Computed values

At the DFT-PBEsol level, the Ti2Si(101) surface (#140) shows a vacuum work function of 3.7 eV.

At the DFT (r2SCAN) level, the (151) surface of Y2NiIn2Sn4 (Cmmm) (no spin) shows a vacuum work function of 4.0 eV.

According to DFT (r2SCAN), the V5C2(01-1) surface (#2) has a vacuum work function of 3.5 eV.

According to DFT (r2SCAN), the Sc4Th(120) surface (#65) has a vacuum work function of 3.4 eV.